According to DD-r2SCAN, Mo on In's site next to Zn on In's site in bixbyite In2O3 (Ia-3) (in its lowest form at each charge) (remark: not checked against measurements) has a relaxation volume (charge +2, Fermi level at the valence band top) of -4.4 Å³, a relaxation volume (charge +2, Fermi level at the conduction band bottom) of 7.0 Å³, a slope of the formation energy with tensile biaxial strain in the (001) plane (charge +2, Fermi level at the valence band top, minimum over orientations) of 18 meV/%, a slope of the formation energy with tensile biaxial strain in the (001) plane (charge +2, Fermi level at the valence band top, maximum over orientations) of 76 meV/%, a slope of the formation energy with tensile strain under uniaxial stress along [110] (charge +2, Fermi level at the valence band top, minimum over orientations) of -13 meV/% and a slope of the formation energy with tensile strain under uniaxial stress along [110] (charge +2, Fermi level at the valence band top, maximum over orientations) of 34 meV/%.
At the PBEsol on HSE06 geometries level, Ca on Y's site next to F on O's site in cubic Y2O3 (Ia-3) (charge -1, spin 1/2, on the Y site with 6 O at a mean 2.28 Å, about C1 symmetry, nucleus: Y with 6 O at 2.27 to 2.34 Å, 3.83 Å from the atom with the most spin) (remark: hardly checked against measurements for such a metal; the orbital term is left out, and may be large; the isotropic part lacks core polarization) shows an isotropic ⁸⁹Y hyperfine coupling a of -31.9 MHz and an axial ⁸⁹Y hyperfine coupling b (A∥ = a + 2b) of -1.26 MHz.
At the HSE06 + a hydrogenic model with r2SCAN's band mass level, Gd on Mg's site in MgZnSe2 (P-4m2) (an ordered alloy) (remark: the host's gap may be too narrow; this method missed its lab check; 4f levels left out) shows a transition level above valence band (+1/0) of 2.90 eV and a transition level below conduction band (+1/0) of 0.04 eV.
According to r²SCAN, anatase-phase TiO<sub>2</sub> (space group I41/amd) with 0.781% of the O atoms replaced by F (4.6×10²⁰ cm⁻³) (neutral dopants on a regular lattice, r2SCAN cell of the dopant-free crystal, SOC off) (remark: not checked against measurements) has a Fermi level above the conduction band edge of 0.208 eV.
At the HSE06 on r2SCAN geometries level, a Zn atom (bonded to 4 O; 3.49 Å from the defect) at interstitial H (charge +1; as a hydroxyl; nearest metals In at 2.4 Å, Zn at 2.4 Å, In at 2.7 Å, Zn at 2.7 Å and In at 2.7 Å) in a-InZnO (In:Zn = 1:1) (remark: such values missed their lab check; a learned potential made the glass; the sign means little, as η is near 1) shows a quadrupole coupling C_Q of ⁶⁷Zn of -13.5 MHz.
According to ωB97M-V//ωB97X-D3(BJ), the gas-phase ligand exchange Cu(dmap)2 + AlH(CH3)2 → CuH(dmap) + Al(dmap)(CH3)2 (dmap: 1-dimethylamino-2-propoxide) has a Eckart tunneling factor at the highest transition state (100 °C) of 1, a Eckart tunneling factor at the highest transition state (200 °C) of 1, a Eckart tunneling factor at the highest transition state (300 °C) of 1 and a Eckart tunneling factor at the highest transition state (400 °C) of 1.
According to transition-state theory on r2SCAN-D4//PBE0-D3(BJ), the gas-phase reaction GaMe2(StBu) → GaMe2(SH) + Me2C=CH2 (remark: not checked against measurements) has a log10 of the high-pressure rate constant in s⁻¹ (400 °C) of -0.9.
According to HSE06, the vacancy-H pair (V<sub>Ge</sub>–H<sub>i</sub>) in Ge (germanium) (at the measured lattice, charge -2, spin 1/2, about Cs symmetry, nucleus: Ge with 4 Ge at 2.46 to 2.54 Å, 2.54 Å from the atom with the most spin, mean of 2 alike) (remark: probably depends on the cell's size; sensitive to the k-mesh; the isotropic part lacks core polarization) has a principal ⁷³Ge hyperfine value (smallest in size) of -22.5 MHz, a principal ⁷³Ge hyperfine value (middle in size) of -23.3 MHz and a principal ⁷³Ge hyperfine value (largest in size) of -33.3 MHz.